Calculated properties

We ran HSE06 on r2SCAN geometries on an In atom (bonded to 5 O at 2.08 to 2.21 Å) in amorphous InGaZnO4 (cooled at 3 K/ps) (defect-free, quenched sample 8) (remark: such values missed their lab check, which had only other elements; a learned potential made the glass) and found that its ¹¹⁵In nuclear quadrupole coupling constant (C_Q) is 95 MHz.